Cs2Cu3Se4 (space group Ibam, no. 72) was studied in r²SCAN, where its volume equals 26.8 Å^3/atom.
Y2CoOs3Si4 (space group P42/mcm, no. 132) was studied in r²SCAN, where its formation energy per atom equals -0.78 eV/atom.
Within r2SCAN+rVV10, LiIn3Al2As4Te2 (space group P-4m2) is found to have a formation energy per atom of -0.54 eV/atom.
Within r2SCAN+rVV10, AuRh2Te4 (space group P-1, no. 2) is found to have a volume of 23.5 Å^3/atom.
Ti5Re3OsPd (space group Pm) was studied in r²SCAN, where its formation energy per atom equals -0.60 eV/atom.
Within r2SCANh, KBa2BiI2 (space group P-3m1) is found to have a formation energy per atom of -1.68 eV/atom.
Ta2NbC3 (space group P63/mmc) was studied in r²SCAN, where its incompressibility equals 328 GPa.
Within r²SCAN, SrCa2Ga2Si2 (space group Immm, no. 71) is found to have a volume of 24.5 Å^3/atom.